Calculated properties

r²SCAN run on Lu2CoRu3 (R-3m), (01-15) surface finished: work function = 3.84 eV